compound	method	remark	energy change on exchange with a surface atom [eV]
a single Mo adatom on Al(111) with Ag in a quarter of its top layer	r²SCAN+rVV10	the adatom is metastable, as it's lower once it enters or rearranges the surface; functionals disagree on its spin; the added element's arrangement is assumed	-2.979